DFT results

According to HSE06 hybrid DFT, CsRbO2 [C2/c] has an electron effective mass of 1.24 m0.
At the WC level, Na$_2$Nb$_2$Se$_3$S [P3m1, #156] shows an electron effective mass of 0.52 m0.